formula; space group; case; functional; result
BaIn(BO3)F2; P63/m; neutral oxygen-site vacancy (V_{O}), at the O-rich extreme; DFT-r2SCAN; "defect formation energy without geometry optimisation 5.98 eV; ΔM_net 0.0 μB"
Zr4Ni2H9 (zirconium nickel hydride); P-1; neutral zirconium-site vacancy (V_{Zr}), 2i site at (0.25, 0.4, 0.58), Zr-rich conditions; DFT-r2SCAN; "defect formation energy without geometry optimisation 3.47 eV; ΔM_net 0.0 μB"
intermetallic Ti5Ga4; P63/mcm; neutral gallium-site vacancy (V_{Ga}), Wyckoff position 2b (0, 0, 0), in the Ga-rich limit; DFT-r2SCAN; "defect formation energy without geometry optimisation 1.28 eV; ΔM_net -1.9 μB"
CaSc2O4; Pnma; neutral Ca vacancy, Ca-rich; DFT-r2SCAN; defect formation energy without geometry optimisation 10.48 eV
kawazulite (Bi2Te2Se); -; neutral selenium-site vacancy (V_{Se}), at the Se-rich extreme; r2SCAN+rVV10; "defect formation energy without geometry optimisation 2.43 eV; ΔM_net 0.0 μB"
Ge5Si11; P1; neutral Ge vacancy, site 1a at 0.49 0.43 0.69, Ge-rich; DFT-r2SCAN; "defect formation energy without geometry optimisation 3.86 eV; ΔM_net 0.0 μB"
chalcopyrite CuBS2; -; neutral copper-site vacancy (V_{Cu}), at the Cu-rich extreme; DFT-r2SCAN; defect formation energy without geometry optimisation 0.62 eV
Sr2Si5N8; Pmn21; neutral strontium-site vacancy (V_{Sr}), lattice site 2a (0 0.13 0.37), μ_Sr at the Sr-rich limit; DFT-r2SCAN; defect formation energy without geometry optimisation 7.38 eV